First-principles data

Q: What does harmonic transition-state theory on r2SCAN+rVV10//rev-vdW-DF2 give for dissociation of adsorbed Rh(hfac)(CO)₂ into adsorbed Rh(CF₃C(O)CC(CF₃)O)(CO)₂ and adsorbed H on Rh(111) carrying 5.7 preadsorbed NH per nm² (1.57 nm² cell, hfac: hexafluoroacetylacetonate) (remark: the same calculation in rev-vdW-DF2 missed its lab check on clean surfaces' barriers; the barrier may be too high, as the path starts above the reactants' lowest state; the slab's lower magnetic state isn't used; may be too fast, as any rise to the separated fragments isn't counted)?
A: The log10 of the forward rate coefficient in s⁻¹ at 200 °C is -5.3, the log10 of the forward rate coefficient in s⁻¹ at 300 °C is -2.2, the log10 of the forward rate coefficient in s⁻¹ at 400 °C is 0.0 and the log10 of the reactive sticking probability at 300 °C, assuming no blocking by the layer is 0.0.